{"formula": "Ba2LaTaO6", "sg": "R-3", "xc": "revTPSS", "calculated band gap [eV]": 3.74}
{"formula": "Ba3RhO6", "sg": "C2/m", "xc": "MACE-MPA-0 (machine-learned potential)", "remark": "not the ground state; without LO-TO splitting", "highest zone-center phonon [cm⁻¹]": 580}
{"formula": "ordered PbSe0.25S0.5Te0.25", "sg": "Pmmm, No. 47", "xc": "HSE06", "lowest optical phonon at the zone centre (negative if imaginary) [cm⁻¹]": -77.61}
{"formula": "NiAu4Ag", "sg": "P4/mmm", "case": "+1.5% shear strain between [100] and [001]", "xc": "HSE06", "density of states within about 0.2 eV of the Fermi level [states/eV per atom]": 0.312, "energy relative to the unstrained cell [meV/atom]": 0.229, "shear stress [GPa]": 0.490}